First-principles data

* beta-PbO2: r2SCAN energy of the fluorite polymorph relative to this structure 120 meV/atom